[HSE06] diamond cubic Si in Fd-3m, interstitial B, charge -1 (remark: rough, as its electronic state depends on the k-points): minimum boron–silicon separation r_min = 1.93 Å, radial force constant of the shortest B–Si pair = 12.5 eV/Å², separation of boron from its 2nd nearest neighbouring silicon atom = 2.00 Å, B–Si stretching force constant for the 2nd nearest Si atom = 10.0 eV/Å², B–Si distance (3rd to 4th nearest Si atoms) = 2.07 Å, radial force constant per pair for the 3rd to 4th shortest B–Si distances = 5.2 eV/Å²
[r²SCAN] amorphous In-Ga oxide (In:Ga = 1:2), H atom (of a hydroxyl; nearest O at 0.982 and 2.06 Å; its O has Ga at 1.94 Å (which has 4 O), Ga at 2.04 Å (6 O), In at 2.46 Å (3 O)) at interstitial H (charge -1; as a hydroxyl; nearest metals Ga at 2.5 Å, Ga at 2.6 Å, In at 2.9 Å, In at 3.1 Å and Ga at 3.3 Å) (remark: such values missed their lab check, which had only other elements; a learned potential made the glass; it may ionize in a larger cell; metals trap two of the electrons, and in HSE06 such forms are almost never as stable as charge +1): C_Q(²H) = 0.249 MHz, electric-field-gradient (EFG) asymmetry η = 0.02
[PBEsol on r2SCAN+rVV10 geometries] anatase-type TiO2–ZrO2 superlattice with (100) stacking, 2/2 superlattice, fully relaxed, space group P2/c, axes of the ideal anatase cell (remark: not checked against measurements): mean Ti Born charge Z* parallel to a = 5.74 e, average Ti Born charge Z* parallel to b = 5.73 e, ⟨Z*cc⟩ of Ti = 5.42 e, mean Zr Born charge Z* parallel to a = 6.32 e, average Zr Born charge Z* parallel to b = 5.68 e, ⟨Z*cc⟩ of Zr = 5.18 e
[HSE06] zinc-blende Si0.5Ge0.5, Cr_i center, an ordered alloy, charge +1, spin 5/2, about Td symmetry, nucleus: Si with 4 Ge at 2.40 Å, 6.07 Å from the atom with the most spin, mean of 12 alike: integrated spin magnetization in the atom's Voronoi volume = 0.004 electrons, integrated s spin density inside the atomic PAW sphere = 0.001 electrons, integrated p spin density inside the atomic PAW sphere = 0.001 electrons
[rev-vdW-DF2] reaction Sc(Me-amd)Cp2* → Sc(cyclo[CCHCHCHCH])(Me-amd)(Cp)* + H* on Al/Sc-terminated Al3Sc(111) precovered with 2.0 (Cp) per nm², 2.03 nm² cell, Me-amd: N,N'-dimethylacetamidinate (remark: this method missed its lab check on clean surfaces' barriers): reaction barrier measured from the adsorbed reactant = 1.26 eV
[harmonic transition-state theory on rev-vdW-DF2] oxygen loss from adsorbed CH3O (CH3O* → CH3* + O*) on the Mo/Si-terminated (110) slab of tetragonal MoSi2 (remark: this method missed its lab check on barriers): log10 of the forward rate coefficient in s⁻¹ at 200 °C = 0.4, log10 of the forward rate coefficient in s⁻¹ at 300 °C = 2.5, log10 of the forward rate coefficient in s⁻¹ at 400 °C = 4.0, log10 of the reverse rate constant in s⁻¹ at 300 °C, per site at unit coverages = -3.9
[harmonic transition-state theory on RPBE//rev-vdW-DF2] the reaction AlH(CH3)Cl* → AlH(CH3)* + Cl* on Al/Cu-terminated η2-CuAl(001) (axes b < c < a): log10 of the forward rate coefficient in s⁻¹ at 200 °C = 8.4, log10 of the forward rate coefficient in s⁻¹ at 300 °C = 9.2, log10 of the forward rate coefficient in s⁻¹ at 400 °C = 9.8, log10 of the reverse rate constant in s⁻¹ at 300 °C, per site at unit coverages = 7.7, log10 of the reactive sticking probability at 300 °C = 0.0
[r²SCAN] CdTe in #216, stretched equally in all directions within (110), thickness unconstrained: stiffness of the softest long-wavelength acoustic mode at 8% biaxial strain = 4.5 GPa, stiffness of the softest long-wavelength acoustic mode at 10% biaxial strain = 3.8 GPa
[r2SCAN+rVV10] α-cristobalite SiO2(101) surface with 4.9 single silanol groups per nm², band of the O-H stretch of OH bonded to Si (the lower in wavenumber of 2 such; one mode per cell) at the reacting site after the step Y-O-H* + HfCl4 → Y-O-HfCl3* + HCl (earlier: YCp3 binds at O-H and loses Cp as CpH, then H2O replaces the grafted group's Cp with OH, releasing CpH (twice)), 1.6 nm² per periodic cell (remark: one OH had gained or lost an atom beforehand, which the equation doesn't show; the product may have lower forms): average bond length for the stretching mode = 0.965 Å, longitudinal Cartesian force constant between the bonded atoms = 48.7 eV/Å²
[G0W0@ωB97X-D3(BJ)//ωB97X-D3(BJ)] gaseous Ru(NH3), name: ammineruthenium (remark: not checked against measurements; a ground state's spin is unsure): negative of the energy of occupied level 7 relative to vacuum, counted from the highest, degenerate levels grouped = 17.8 eV, negative of the energy of occupied level 8 relative to vacuum, counted from the highest, degenerate levels grouped = 29.0 eV
[r²SCAN] non-crystalline In-Ga oxide of metal composition In:Ga = 1:1, Ga atom (bonded to 4 O; to 5 O without the defect; 3.01 Å from the defect) at interstitial H (charge +1; as a hydroxyl; nearest metals In at 2.5 Å, Ga at 2.7 Å, In at 2.7 Å, In at 2.8 Å and Ga at 2.9 Å) (remark: not checked against measurements; a learned potential made the glass; without the cell's charged background, about 0.2 eV higher per unit of positive charge; with the core hole its sign may differ): ΔEB(Ga 1s, initial state) with respect to the pristine-film Ga average = -0.16 eV, initial-state gallium 1s core-electron binding energy minus that of the same atom without the defect = 0.14 eV
[LDA] rutile TiO2 with 2 Ti replaced by Ga and 1 by W in a supercell of 16 formula units, energetically lowest arrangement found, zero-stress geometry, Fmm2, a_rutile ≤ b_rutile (ideal rutile cell) (remark: the same calculation in r2SCAN+rVV10 missed its lab check; undoped rutile TiO2 comes out much too soft): soft phonon frequency for polarization along a = 67 cm^-1, soft-mode frequency (E ∥ b) = 67 cm^-1, frequency of the c-polarised soft phonon = 74 cm^-1, fractional soft-mode contribution to ε_ion along a = 0.23, soft-mode fraction of the ionic dielectric constant along b = 0.23, ratio of the soft-mode dielectric strength to the ionic permittivity along c = 0.31
[ωB97X-D3(BJ)] the gas-phase protolysis SiI(CH3)2(N(CH3)2) + HI → SiI2(CH3)(N(CH3)2) + CH4: new Si–I bond length in the first product = 2.42 Å, Mayer bond index for the Si-I bond formed in the first product = 1.14, first product's Hirshfeld charge on silicon = 0.32 e, length of the newly formed H–C bond in the second product = 1.10 Å, H-C Mayer BO (bond formed, product 2) = 1.00
[DD-RSH-CAM] ordered Ga0.125Al0.875N in #8, Au_i center, ordered alloy: nearest-neighbour distance dNN of Au (neighbour: N), charge +1 = 1.95 Å, nearest-neighbour distance dNN of Au (neighbour: N), charge -1 = 2.12 Å
[HSE06] an O vacancy with added N near the interface of amorphous Al2O3 on β-Ga2O3(-201), 0.7 Å into the amorphous Al2O3 from interface 2 (remark: one site in one model; includes a wider rearrangement of the stack; an unsure charge correction; this method missed its lab check): E(+5/+1) − EV(β-Ga2O3) = 1.91 eV, E(+5/0) − EV(β-Ga2O3) = 1.94 eV
[GGA-PBEsol] AlNi3 in #221, Cu₃Au-type, simple shear on the (111) plane in the [11-2] direction, other stress components relaxed (remark: past the first instability in PBEsol): separation of the nickel–aluminum neighbours most extended by the load when sheared to 14% strain = 2.638 Å, separation of the nickel–aluminum neighbours most extended by the load when sheared to 17.5% strain = 2.678 Å, separation of the nickel–aluminum neighbours most extended by the load when sheared to 21% strain = 2.719 Å, separation of the nickel–aluminum neighbours most extended by the load when sheared to 24.5% strain = 2.761 Å
[rev-vdW-DF2] adsorbate-free monoclinic ZrO2(001) surface, ordered monolayer of the carboxylic acid C19H38O2 (R-COOH → RCOO* + H*, R = octadecyl, H* on a surface anion), 2-molecule cell, 2.48 molecules/nm² (remark: this kind of calculation missed its lab check; includes a rearrangement of the surface): monolayer thickness (top atom of the uncoated surface to top atom of the molecules, excluding H) = 11.6 Å
[DD-PBE0 on HSE06 geometries] 4H-SiC, vanadium incorporated on the Si sublattice adjacent to S incorporated on the C sublattice, 4H polytype, charge +2, spin 1/2, on the quasi-cubic site of C and the quasi-cubic site of Si, about Cs symmetry, nucleus: V with 4 C at 1.88 to 2.33 Å, 1 S at 2.38 Å and 1 Si at 2.61 Å, part of the defect and with the most spin (remark: transition-metal guests' couplings missed their lab check; the orbital term is left out, and may be large): isotropic part of the ⁵¹V A tensor = -110 MHz, ⁵¹V anisotropic hyperfine coupling constant b (A∥ = A_iso + 2b) = -85.6 MHz
[HSE06-D3//r2SCAN+rVV10] pyridine adsorbed on fluorinated hexagonal La2O3(0001), with 15.0 F per nm², non-dissociative adsorption, θ = 0.83 nm⁻² (remark: not checked against measurements; one of several forms of this termination; the surface is metastable, as it has a lower form): energy of adsorption, negative when adsorption is favorable = -1.11 eV
[binary-encounter-Bethe (BEB) theory on G0W0 levels//ωB97X-D3(BJ)] gaseous AlMe2(hfac), name: (hexafluoroacetylacetonato)dimethylaluminium (remark: not checked against measurements): incident electron energy at maximum ionization cross section = 93 eV
[PBEsol on r2SCAN+rVV10 geometries] short-circuited metal-ferroelectric-metal capacitor with (001)-oriented Pca21 Hf0.5Zr0.5O2 and RuAl(110) electrodes, 8 cation planes thick, ordered alloy, CsCl-type RuAl strained to fit the film, abrupt single-domain model, polarization counted from cubic fluorite, with 1/2 O added for each outermost cation at its top interface, at the bottom electrode (remark: the same calculation in r2SCAN+rVV10 missed its lab check; includes any change in the interface's bonding): change in electron barrier height on polarisation reversal (pointing away from the electrode minus towards it) = -0.08 eV
[r2SCAN+rVV10] polar orthorhombic (Pca21) ZrO2 with Y on 6.25% of the cation sites and Cl on 3.12% of the anion sites, stress-free, one quasi-random Zr30Y2O62Cl2 cell (remark: not checked against measurements): lattice parameter a = 5.313 Å, lattice parameter b = 5.113 Å, c lattice parameter = 5.123 Å
[ωB97X-D3(BJ)] gas-phase abstraction Ru(PhEt)(chd) + F → Ru(cyclo[C(CHCH3)CHCHCHCHCH])(chd) + HF, PhEt: ethylbenzene, chd: 1,3-cyclohexadiene: S(TS) − S(separated reactants) at 298 K and 1 bar on the doublet spin surface = -125.5 J/(mol K), change in zero-point energy on going from the free reactants to the doublet transition state = -11.3 kJ mol⁻¹
[HSE06 on r2SCAN geometries] non-crystalline In-Zn oxide of metal composition In:Zn = 2:1, In atom (neighbours O at 2.06, 2.07, 2.14, 2.19 and 2.23 Å; nearest metal Zn at 3.04 Å; 2.48 Å from the defect) at an O vacancy (charge +2; the missing O was bonded to 3 In; nearest metals In at 2.0 Å, In at 2.5 Å, In at 3.4 Å, In at 3.5 Å and In at 3.7 Å) (remark: such values missed their lab check, which had only other elements; a learned potential made the glass): ¹¹⁵In C_Q = 235 MHz, electric-field-gradient (EFG) asymmetry η = 0.82
[GGA-PBEsol] polar orthorhombic (Pca21) Hf0.5Zr0.5O2 with Li on 6.25% of the cation sites and compensating vacancies on 4.69% of the O sites, stress-free, one Hf15Zr15Li2O61 SQS, monodomain, 1 = long axis, 3 = polarization direction with fluorite as the nonpolar reference (remark: not checked against measurements; the polar phase is strongly distorted): C11 = 279 GPa, C22 = 361 GPa, C33 = 371 GPa, C23 = 125 GPa, C13 = 93 GPa, C12 = 123 GPa
[rev-vdW-DF2] Sn in place of one Ti atom 2.2 Å below the Ti(0001) surface (remark: this method missed its lab check on pure metals; magnetic, but relaxed without spin): substitution energy E_sub (Sn from solid α-Sn, Ti to solid Ti) = -0.70 eV
[r2SCAN+rVV10//rev-vdW-DF2] adsorbed Si2H6 on Me-amd-precovered (2.5 nm⁻²) Rh(111), 1.57 nm² cell, Me-amd: N,N'-dimethylacetamidinate (remark: the same calculation in rev-vdW-DF2 missed its lab check on clean surfaces; it may split as it lands; the slab's lower magnetic state isn't used): Ead (negative = bound) = -0.28 eV
[rev-vdW-DF2] Ru(cyclo[CH2CHCHCHCHCH]) adsorbed on Ru(0001) precovered with 3.9 CO per nm², 1.02 nm² cell: shortest Ru_ads–Ru_surf distance = 2.46 Å, max. Ru-C bond length (adsorbate) = 2.27 Å, longest C–C bond in the adsorbed species = 1.51 Å
[HSE06] rutile SnO2 in P42/mnm, N on O's site, net spin 1 μB at charge +4 and 2 μB at charge +3, in a metastable form at charge +4 (remark: it has rearranged away from the named sites; the same atoms are lower as another defect; one charge is never the lowest (negative U); an unsure charge correction): transition level ε(4+/3+) measured from the VBM = 0.89 eV, transition level ε(4+/3+) measured down from the CBM = 1.97 eV
[PBEsol ΔSCF on HSE06 geometries] m-HfO2(001) on a-SiO2, O atom (bonded to 2 Hf at 1.91 to 1.95 Å with an angle of 141°; 5.1 Å from the defect's centre; 1.0 Å into the monoclinic HfO2 from the interface) at interstitial H (charge -1; 4.2 Å into the monoclinic HfO2 from the interface) in a stack (remark: atoms' shifts narrowly missed their lab check; one small model of the interface): O 1s BE shift vs. the same atom without the defect = -0.25 eV, initial-state contribution to the O 1s core-level shift relative to the same atom without the defect = -0.24 eV, final-state term of ΔEB(O 1s) relative to the same atom in the defect-free model = -0.01 eV
[HSE06 ΔSCF on r2SCAN+rVV10 geometries] bare a-HfO2 surface, surface O atom (bonded to 3 Hf, and to Hf of the adsorbate; 1.2 Å below the adsorbate-free surface's top heavy atom) beside reacted HfCl4 (split into Cl3Hf (on Hf and O) and Cl (on Hf)), adsorbate coverage of 0.84 per nm² (remark: its lab check passed, but had no case like this; one small patch, and a learned potential made the glass; other products may be lower): O 1s core-level binding energy (CLBE, from the surface's pre-adsorption vacuum level, aligned to one measured peak) = 536.04 eV, ΔBE(O 1s) vs. the substrate peak = 0.42 eV
[LAK on r2SCAN geometries] amorphous mixed oxide of indium, gallium and zinc in the atomic proportions 5:1:6, O atom (bonded to 3 In and 1 Zn; 3.11 Å from the defect) at an O vacancy (charge +2; the missing O was bonded to 2 In and 2 Zn; nearest metals Zn at 2.1 Å, In at 2.2 Å, In at 2.3 Å, Zn at 2.4 Å and Zn at 3.2 Å) (remark: such values missed their lab check; a learned potential made the glass): ¹⁷O C_Q = 1.81 MHz